| compound | space group | case | functional | remark | result |
|---|---|---|---|---|---|
| gaseous HfCl2(NEtMe) | - | name: dichloro(ethylmethylamido)hafnium | binary-encounter-Bethe (BEB) theory on Hartree-Fock orbitals with an ωB97M-V threshold | not checked against measurements; Hartree-Fock's electronic state may differ from DFT's | ⟨σ_ion v⟩ for Maxwellian electrons at kT_e = 2 eV 8.1e-16 m³/s; ⟨σ_ion v⟩ for Maxwellian electrons at kT_e = 3 eV 5e-15 m³/s; ⟨σ_ion v⟩ for Maxwellian electrons at kT_e = 5 eV 2.9e-14 m³/s; ⟨σ_ion v⟩ for Maxwellian electrons at kT_e = 10 eV 1.4e-13 m³/s |
| Cu | Fm-3m | type A step (close-packed edge, {100}-type riser) between (111) terraces, unreconstructed, monatomic step, from vicinal (557), terrace width 12.4 Å | r²SCAN+rVV10 on rescaled PBEsol geometries | this method missed its lab check | step energy per repeat unit along the edge 330 meV; step line energy 130.8 meV/Å |
| 4H-SiC (P63mc) with a substitutional Sb concentration of 1.0×10²¹/cm³ (2.08% of Si lattice sites) | - | charge-neutral periodic doping, hexagonal site bonded to 4 carbon atoms, cell fixed to the undoped r2SCAN lattice, dopant site symmetry 3m, no spin-orbit interaction | HSE06 on r²SCAN geometries | this method missed its lab check; another form is close in energy, and other methods may prefer it | Fermi level position with respect to the valence band edge (EF − Ev) 3.420 eV; optical effective mass of the conduction electrons 0.417 m_e; bare free-carrier plasmon energy 1.83 eV |
| isolated Cu adatom on Ta(110) with 25% Ir in the top layer | - | - | RPBE | the same calculation in r2SCAN+rVV10 missed its lab check on metal adatoms; the added element's arrangement is assumed | adatom binding energy relative to the free atom (negative = bound) -3.052 eV |